Simulation summary

At the r2SCAN+D3(BJ) level, HfS₂Br₂ (C2/m) (+1.5% (001) biaxial strain) shows a calculated bandgap of 1.91 eV. According to hybrid DFT (HSE06), AgAlSiTe2Se2 (C2) (C2 order with 33% unlike pairs) has a calculated bandgap of 2.10 eV. At the DFT (r2SCAN) level, Ba₄BiI₅ (Immm) (remark: doubtful: the differences between the cells may be largely numerical noise or rounding) shows a calculated bandgap of 1.56 eV. In the lab, unstrained TaV2 (C-15, Fd-3m) shows a band gap of 0 eV (a metal, no gap). According to SOGGA, TaV2 (Cmmm) (+1.6% uniaxial strain along [100], other dimensions held) has a calculated bandgap of 0.00 eV. At the hybrid DFT (HSE06) level, CaCuBi (P63/mmc) (remark: doubtful: so small a gap may close between the k-points) shows a calculated bandgap of 0.08 eV. According to TM, InGeTe₃ (R3̄) (-1.5% (0001) biaxial strain) has a calculated bandgap of 0.73 eV. According to HSEsol, Y₄Ni₂ZnGa (R3̄m) has a calculated bandgap of 0.00 eV. According to DFT (PBEsol), Au3InSb2 (Cmcm) (-1% uniaxial strain along [100]) has a calculated bandgap of 0.00 eV. At the DFT (r2SCAN) level, kesterite-type Cu₂ZnGeTe₄ (remark: doubtful: the gap is so narrow that the bands may be crossed or inverted) shows a calculated bandgap of 0.04 eV. According to hybrid DFT (HSE06), Ca₂RhZnO₆ (C2/m) (10 GPa) has a calculated bandgap of 0.74 eV. At the hybrid DFT (HSE06) level, SiC2N4 (Pn-3m) (+3% biaxial strain in the (001) plane, other dimensions held) shows a calculated bandgap of 5.53 eV. According to hybrid DFT (HSE06), ordered Mg₀.₂₅Cd₀.₂₅Hg₀.₅Se (I4̄2m) (+1% (110) biaxial strain) has a calculated bandgap of 1.03 eV.